Calculated properties

alpha-Si3N4, P-on-Si substitution, on the 6c site with 4 N neighbours at a mean 1.73 Å by DFT-HSE06 (remark: this charge state isn't settled) => P–N nearest-neighbour bond length for charge -1 1.67 Å, distance of the P atom from the lattice site, charge -1 0.95 Å, P–N nearest-neighbour bond length for charge -3 1.72 Å, distance of the P atom from the lattice site, charge -3 0.88 Å, P–N nearest-neighbour bond length for charge -5 1.90 Å, distance of the P atom from the lattice site, charge -5 0.94 Å